ilmenite-type TiSnO3 (R-3)
functional: the study of doping limits (r²SCAN+rVV10, against HSE06's band edges)
n-type doping limit below the CBM: 0.42 eV
VBM-referenced Fermi energy at the hole-doping limit: -0.12 eV

double perovskite Ba2YSbO6
functional: the study of doping limits (r²SCAN, against HSE06's band edges)
n-type doping limit below the CBM: 1.68 eV
VBM-referenced Fermi energy at the hole-doping limit: 0.78 eV

Cu2 Ge1 Mg1 Te4 (#121)
functional: the study of doping limits (r²SCAN+rVV10, against HSE06's band edges)
n-type doping limit below the CBM: 0.48 eV
VBM-referenced Fermi energy at the hole-doping limit: -0.07 eV

kesterite silver zinc tin sulfide
functional: the study of doping limits (r²SCAN, against HSE06's band edges)
n-type doping limit below the CBM: 0.13 eV
VBM-referenced Fermi energy at the hole-doping limit: 0.14 eV

LN-type zinc metatitanate
functional: the study of doping limits (r²SCAN, against HSE06's band edges)
n-type doping limit below the CBM: 0.91 eV
VBM-referenced Fermi energy at the hole-doping limit: 2.05 eV

ordered Mg0.5Cd0.5SnAs2 (#82)
functional: the study of doping limits (r²SCAN+rVV10, against HSE06's band edges)
n-type doping limit below the CBM: -0.45 eV
VBM-referenced Fermi energy at the hole-doping limit: 0.24 eV

Ag2HgSnSeS3 (Cm)
functional: the study of doping limits (r²SCAN, against HSE06's band edges)
n-type doping limit below the CBM: -0.099 eV
VBM-referenced Fermi energy at the hole-doping limit: 0.26 eV

calcium zinc oxide Ca5ZnO6 (#12)
functional: the study of doping limits (r²SCAN, against HSE06's band edges)
n-type doping limit below the CBM: 1.53 eV
VBM-referenced Fermi energy at the hole-doping limit: 0.72 eV

As1 Cu1 Ge1 S1 (#160)
functional: the study of doping limits (r²SCAN+rVV10, against HSE06's band edges)
n-type doping limit below the CBM: -0.401 eV
VBM-referenced Fermi energy at the hole-doping limit: -0.79 eV

pyrochlore indium germanate
functional: the study of doping limits (r²SCAN, against HSE06's band edges)
n-type doping limit below the CBM: -0.88 eV
VBM-referenced Fermi energy at the hole-doping limit: 1.54 eV

ordered ZnTe0.125Se0.875 (#216)
functional: the study of doping limits (r²SCAN, against HSE06's band edges)
n-type doping limit below the CBM: -0.19 eV
VBM-referenced Fermi energy at the hole-doping limit: -0.33 eV
doping limit (lesser of n-type and p-type): -0.33 eV

ordered InSb0.75P0.25 (#25)
functional: the study of doping limits (r²SCAN+rVV10, against HSE06's band edges)
n-type doping limit below the CBM: -0.82 eV
VBM-referenced Fermi energy at the hole-doping limit: -0.60 eV
doping limit (lesser of n-type and p-type): -0.82 eV

ordered ZnSn0.5Ge0.5P2 (#82)
functional: the study of doping limits (r²SCAN, against HSE06's band edges)
n-type doping limit below the CBM: 0.39 eV
VBM-referenced Fermi energy at the hole-doping limit: -0.03 eV
doping limit (lesser of n-type and p-type): -0.03 eV

indium tin telluride In2SnTe (#122)
functional: the study of doping limits (r²SCAN, against HSE06's band edges)
n-type doping limit below the CBM: -0.53 eV
VBM-referenced Fermi energy at the hole-doping limit: 0.12 eV

Ca3SiO (Pnma)
functional: the study of doping limits (r²SCAN, against HSE06's band edges)
n-type doping limit below the CBM: -0.41 eV
VBM-referenced Fermi energy at the hole-doping limit: -0.78 eV

As2Te3 (P21/c)
functional: the study of doping limits (r²SCAN+rVV10, against HSE06's band edges)
n-type doping limit below the CBM: 0.111 eV

magnesium bismuth antimonide Mg3BiSb (#156)
functional: the study of doping limits (r²SCAN+rVV10, against HSE06's band edges)
n-type doping limit below the CBM: -0.39 eV

chalcopyrite silver gallium selenide (#122)
functional: the study of doping limits (r²SCAN, against HSE06's band edges)
n-type doping limit below the CBM: 0.26 eV
VBM-referenced Fermi energy at the hole-doping limit: -0.25 eV
larger of the n-type and p-type doping limits: 0.26 eV

lithium zinc thiophosphate (#82)
functional: the study of doping limits (r²SCAN, against HSE06's band edges)
n-type doping limit below the CBM: 1.90 eV
VBM-referenced Fermi energy at the hole-doping limit: 0.89 eV

BeSnP2 (I-42d)
functional: the study of doping limits (r²SCAN, against HSE06's band edges)
n-type doping limit below the CBM: -0.02 eV
VBM-referenced Fermi energy at the hole-doping limit: -0.08 eV

BiRuSe (P21/c)
functional: the study of doping limits (r²SCAN+rVV10, against HSE06's band edges)
n-type doping limit below the CBM: -0.57 eV
VBM-referenced Fermi energy at the hole-doping limit: -0.20 eV
larger of the n-type and p-type doping limits: -0.20 eV

titanium tin oxide Ti3SnO8 (#3)
functional: the study of doping limits (r²SCAN, against HSE06's band edges)
n-type doping limit below the CBM: 0.06 eV
VBM-referenced Fermi energy at the hole-doping limit: 1.78 eV

zinc vanadium nitride Zn2VN3 (#36)
functional: the study of doping limits (r²SCAN, against HSE06's band edges)
n-type doping limit below the CBM: -0.443 eV
VBM-referenced Fermi energy at the hole-doping limit: 1.07 eV

Ge1 Li2 Pb1 S4 (#121)
functional: the study of doping limits (r²SCAN, against HSE06's band edges)
n-type doping limit below the CBM: 1.14 eV